Within RPBE+SOC, L12 Pt₃Cd is found to have an electronic density of states near the Fermi level (within about 0.2 eV) of 0.930 states/eV per atom.
body-centered cubic Au was studied in LAK (remark: doubtful), where its electronic density of states near the Fermi level (within about 0.2 eV) equals 0.272 states/eV per atom.
Sc₂AlP₃ in P6̄m2, no. 187 (P = 10 GPa) was studied in RPBE, where its electronic density of states near the Fermi level (within about 0.2 eV) equals 0.187 states/eV per atom.
Ga₄Sn₃Pb in I4̄2m, no. 121 was studied in RPBE, where its electronic density of states near the Fermi level (within about 0.2 eV) equals 0.548 states/eV per atom.
InGaPBi in Pmm2 was studied in PBEsol, where its electronic density of states near the Fermi level (within about 0.2 eV) equals 0.118 states/eV per atom.
Within LDA, MgCuO₂ in P6̄m2, no. 187 ((0001) plane strained biaxially by +1%) is found to have an electronic density of states near the Fermi level (within about 0.2 eV) of 0.443 states/eV per atom, an avg. Fermi velocity vF of 2.950 10⁵ m/s, a strain energy of 1.590 meV atom⁻¹ and an average in-plane normal stress (+ tensile, − compressive) of 2.434 GPa.
Sr₂N in R3̄m, no. 166 was studied in rev-vdW-DF2, where its electronic density of states near the Fermi level (within about 0.2 eV) equals 0.336 states/eV per atom and its avg. Fermi velocity vF equals 4.522 10⁵ m/s.
ordered TiS₀.₅Se₁.₅ in P3m1, no. 156 was studied in PBE+D3(BJ), where its electronic density of states near the Fermi level (within about 0.2 eV) equals 0.291 states/eV per atom.